- (11-20) N$_2$SiZn surface [R3m], 6.2 Å thick: HSE06@PBE calculated smallest direct gap 2.754 eV
- wurtzite GaSb [P63mc], (11-20) surface, 12.8 Å film: DFT-r2SCAN ionization energy 4.81 eV; vs measured: GaSb (F-43m): ionisation energy 4.76 eV
- (10-10) WZ AsGa surface, 13.9 Å thick: bond-order (force field) surface energy 0.94 J/m2; vs measured: AsGa (zinc-blende, F-43m): surface energy 0.86 J/m² ((110) face)
- LaLuN$_2$ [P4/mmm]: DFT (LDA) (remark: doubtful: the cell and its end members may not have kept one structure) energy of mixing from LuN and LaN in the Fm-3m structure 198.3 meV/atom
- cubic perovskite KZnF3 [Pm-3m]: SCAN (remark: doubtful) hole mass (harmonic mean over directions) 1.108 m_e
- (11-20) INSr$_2$ surface [R-3m], 5.9 Å thick: PBEsol+D3(BJ) calculated smallest direct gap 0.534 eV
- (110) CuAu-type BiNa surface, 9.6 Å thick: DFT-r2SCAN (remark: doubtful) density of states within about 0.2 eV of the Fermi level 0.321 states/eV per atom
- BiClTe [P6$_3$mc], neutral interstitial Li atom, -1% biaxial epitaxial strain on (0001) (ordered-phase indexing), 24-atom simulation cell, elemental phases as reference: PBEsol+D3 (remark: doubtful: it includes the strain energy of another functional's geometry) defect formation energy -1.19 eV
- BiSbS3 [Pnma]: PBE+D3(BJ) energy of formation -0.44 eV/atom
- Al$_5$IrNi$_2$Pt$_2$ [Cm]: DFT-PBE volume 14.9 Å³/atom
- (0001) Li$_5$Sn$_2$ surface [R-3m], 6.6 Å thick: DFT-PBE mean distance to the nearest neighbour 2.715 Å, distance between the film's outermost nuclei 5.391 Å, shortest distance between two atoms 2.696 Å
- (110) BC8 Sn surface, 5.6 Å film with H-terminated surfaces: DFT-PBEsol distance between the film's outermost nuclei other than H 5.439 Å, shortest distance between two atoms other than H 2.774 Å
- epsilon-H$_2$Zr, neutral H interstitial, 24-atom host supercell, H-rich regime: PET-OMAD-S (machine-learned potential) defect formation energy 0.17 eV
- (010) B$_2$FeNi surface [Amm2], 8.8 Å thick: DFT-PBE mean distance to the nearest neighbour 1.934 Å, distance between the film's outermost nuclei 7.218 Å, shortest distance between two atoms 1.734 Å
- LuYNi2In [Amm2], (010) surface, 7.7 Å film: DFT-PBE work function 3.05 eV
- Ta2O5 [Cmmm]: HSE06@PBE calculated band gap 3.98 eV; vs measured: Ta2O5 (phase not stated): band gap 3.9 eV
- CdMg$_2$SSe$_2$ [Cmc2$_1$]: DFT-r2SCAN mean electron mass 0.22 m_e
- HfO$_4$Si [I4$_1$md]: LAK hole mass (harmonic mean over directions) 1.749 m_e
- SrCd [Pm-3m], (110) surface, 16.9 Å film: DFT-r2SCAN mean distance to the nearest neighbour 3.429 Å, distance between the film's outermost nuclei 14.49 Å, shortest distance between two atoms 3.366 Å
- (010) S$_3$SnSr surface [Pnma], 3.9 Å thick: HSE06@PBE electron affinity 3.53 eV
- (10-10) ordered Hf$_{0.5}$Ti$_{0.5}$N surface [P-3m1], 10.5 Å thick: RPBE density of states within about 0.2 eV of the Fermi level 0.419 states/eV per atom
- (010) AgCo$_2$Cu surface [Cm], 5.2 Å thick: DFT-PBEsol density of states within about 0.2 eV of the Fermi level 1.015 states/eV per atom, spin polarisation near the Fermi level -67.20 %, largest spin moment on one atom 1.809 μB
- (100) FeGe$_4$Mn surface [I422], 5.9 Å thick: DFT-PBE surface energy 1.13 J/m2
- Ga$_2$InSb$_3$ [P3m1], neutral Sb-site vacancy (next to 3 Ga and 1 In), supercell size: 24 atoms, reference: pure elements: DFT-PBE defect formation energy 2.19 eV
- AsAu$_2$O$_8$Sb [C2]: MACE-MPA-0+D3(BJ) (machine-learned potential) (remark: doubtful: it relaxed to a cell whose proportions differ from the given one's by over 8%) bulk modulus 20 GPa
- (100) anti-K2NiF4-type Bi$_2$Ca$_4$O surface, 9.4 Å thick: DFT-PBEsol calculated smallest direct gap 0.241 eV
- Pt$_3$Se$_5$Te [P3m1], Cl replacing Se (site 4 of 5), dopant: Cl, 5%: r2SCAN+D3(BJ) lattice constant a 3.789 Å, lattice constant c 15.55 Å, mean distance from the doped site to its 3 nearest neighbours 2.587 Å, change in volume per atom 0.275 %
- spinel Zn2SnO4 [Fd-3m], neutral Zn-on-Sn antisite, 28-atom cell, from the pure elements: MACE-MPA-0 (machine-learned potential) defect formation energy 2.65 eV
- AlAsGa$_3$InP$_4$ [Cm]: PET-OMat-S+D3(BJ) (machine-learned potential) longitudinal speed of sound in a polycrystal 5.624 km/s, transverse speed of sound in a polycrystal 3.183 km/s, elastic Debye temperature 378.1 K
- BaSnGe2 [Cmcm], (001) surface, 10.4 Å film: revPBE+D3(BJ) surface energy 0.65 J/m2
- (110) chalcopyrite CdP$_2$Sn surface, 6.3 Å thick: DFT-PBEsol electron affinity 4.85 eV; vs measured: CdP2Sn (chalcopyrite, I-42d): electron affinity 4.41 eV
- rock-salt MgS [Fm-3m], (001) surface, 12.9 Å film: DFT-r2SCAN (remark: doubtful: it includes the strain energy of another functional's geometry) surface energy 0.49 J/m2